Computed values

HSE run on CaSiN2 (space group Pna21, no. 33), O dopant on a N site (site 1 of 2), on 1 of 16 sublattice sites (remark: doubtful: it includes the strain energy of another functional's geometry) finished: ΔE_sub = -0.3 eV
r²SCAN run on V4PdAu3Ni16 (space group P-43m, no. 215) finished: mean atomic volume = 12 Å³ per atom
HSE12s run on Au2GeBi2 (space group P-1, no. 2), (010) facet, 12.0-Å-thick slab finished: work function Φ = 4.1 eV
r²SCAN run on TiCoSi (space group P-62m, no. 189), Ag dopant on a Si site (next to 3 Co and 6 Ti), on 1 of 9 sublattice sites (remark: doubtful: the average over energy may be far from the value at the Fermi level itself, and can even change the other way) finished: average DOS within approximately ±0.4 eV of the Fermi level = 0.674 states/eV per atom